DFT results

Ga3InSbAs3 (Pm) / HSE06 / computed VBM–CBM gap: 0.57 eV